Simulation summary

compound & symmetry & method & result \\
\hline
SnNb2O7 & Cmmm & r²SCAN+rVV10 & crystal density 5.28 g/cm³; energy relative to the most stable decomposition products 154 meV/atom; E_coh per atom 6.18 eV/atom \\
LaMnHfO5 & Pc & r²SCAN+U & formation energy from the elements -3.28 eV/atom \\